Simulation summary

## hexagonal ZrC (P63/mmc)
WC results
DOS at E_F: 0.154 states/eV per atom
avg. Fermi velocity v_F: 6.652 10⁵ m/s

## tetragonal WCo3PtNi3 (P-4m2), ε_[110] = +2%, uniaxial
r²SCAN results
density of electronic states g(E) within roughly 0.2 eV on either side of the Fermi level: 0.734 states/eV per atom
spin polarization near E_F: -21.87 %
maximum spin magnetic moment on a single atom: 1.723 Bohr magnetons
E_strain: 3.007 meV/atom
uniaxial stress (tension positive): 4.182 GPa